Calculated properties

DFT-PBE predicts that PrLuO3 [Pnma, orthorhombic] has an atomic volume of 15 Å³ per atom.